Simulation summary

ordered Cs0.25K0.25Rb0.5MgSb in No. 107 by vdW-DF3-opt1 => reciprocal of the direction-averaged inverse hole effective mass 0.506 m0, E_mix (ref. CsRbMg2Sb2 and KRbMg2Sb2, both P4mm) 1.626 meV/atom
CaAg2Ge in R-3m by PET-OMAD-S (machine-learned potential) => bulk modulus B0 48 GPa
HfAgZn2 in No. 225 by HSE06 => atomic volume 16.8 A^3/atom
Ti3Mo2Pt in No. 123, at 2 GPa by rev-vdW-DF2 => DOS within ~0.2 eV of EF 1.000 states/eV per atom
LiIrGa2 in No. 225 by PBEsol => ΔEf -0.50 eV atom⁻¹
indium niobate (InNbO4) in No. 12 by r2SCAN => wavenumber of the lowest-lying optical phonon at the Brillouin zone centre (negative if imaginary) 39.05 1/cm, average ε∞ 3.948, polarization-averaged long-wavelength refractive index 1.987
BaHgO2 in No. 194 by DD-RSH-CAM+SOC => calculated minimum direct band gap 5.548 eV
copper metasilicate (CuSiO3) in No. 51, +1% biaxial strain in the (001) plane, other dimensions held by LDA (remark: not the ground state) => largest on-site spin moment 0.640 μ_B
ordered AuGaPSb0.5As0.5 in No. 3 by PET-OMAD-S (machine-learned potential) => bulk modulus B0 72 GPa
Mg4Al in No. 71 by SCAN => DOS within ~0.2 eV of EF 0.383 states/eV per atom
Mg4NbPN6 in Cm by rVV10 (remark: doubtful: it includes the strain energy of another functional's geometry) => ΔEf -1.04 eV atom⁻¹
TiTaC in No. 11 by optB88-vdW => atomic volume 13.5 A^3/atom
nickel gallium sulfide (NiGa2S4) in No. 82 by r2SCAN (remark: doubtful: the run may have ended in a false, metastable or unconverged electronic or spin state) => wavenumber of the lowest-lying optical phonon at the Brillouin zone centre (negative if imaginary) -957.4 1/cm
molybdenum monoboride (MoB) in No. 141 by vdW-DF3-opt1 => DOS within ~0.2 eV of EF 0.338 states/eV per atom
YBiO2I2 in P4mm, +3% biaxial strain in the (001) plane by GW (G0W0 from r2SCAN) => calculated minimum direct band gap 3.318 eV
ordered Mg0.25Cd0.25Hg0.25Zn0.25S in No. 6 by PET-MAD-S 1.6 (machine-learned potential) => ΔEf -0.93 eV atom⁻¹
Pd2AuInSn in P3m1 by PBEsol => wavenumber of the lowest-lying optical phonon at the Brillouin zone centre (negative if imaginary) 62.95 1/cm, 300 K lattice-scattering resistivity in the basal plane 13.61 μΩ cm, phonon-limited resistivity along the c axis at 300 K 30.57 μΩ cm, λe-ph 0.506, electronic MFP λe (T = 300 K) 7.367 nm
Zr2RhZn in Fm-3m by optPBE-vdW => ΔEf -0.46 eV atom⁻¹
Al2NP in No. 156 by HSE06 => calculated minimum direct band gap 0.326 eV
ordered Cs0.75K0.25I in No. 65 by r2SCAN => highest phonon frequency at q = 0 for the cell used in the calculation 89.08 1/cm
TbCu2Al3 in No. 191 by HISS => atomic volume 16.6 A^3/atom
Sc2Ti4O11 in C2/m by HSE06 => calculated minimum direct band gap 4.389 eV
Ga4Al3P7 in R3m by PET-OMAD-S (machine-learned potential) => wavenumber of the lowest-lying optical phonon at the Brillouin zone centre (negative if imaginary) 44.43 1/cm, average κL at 300 K 42.01 W/m·K, lattice thermal conductivity perpendicular to the c axis at 300 K 48.51 W/m·K, lattice thermal conductivity parallel to c (300 K) 29.00 W/m·K, direction-averaged lattice contribution to the thermal conductivity at 300 K with every element isotopically pure 43.61 W/m·K
Ni6FeSb in Cmmm by PBEsol => ΔEf -0.08 eV atom⁻¹